Computed values

ZnB2ZrO6 (R-3), in the unit cell of CdB2ZrO6 | PBE (remark: doubtful) | electron effective mass 1.25 m_0
rhombohedral BiAlO3 (R3c), +2.4% [0001] uniaxial strain | PBEsol | electron effective mass 0.40 m_0